## bare Ge(100), with buckled dimers (p(2×2)), band of the Ge-N stretch of N bonded to two C and Ge (the higher in wavenumber of 2 such; one mode per cell) at the reacting site after the step Hf(NEtMe)4 → Hf(NEtMe)3* + NEtMe*, 1.3 nm² cell
PBEsol results
remark: another conformer than in r2SCAN+rVV10; the product may have lower forms
harmonic vibrational frequency: 571 cm^-1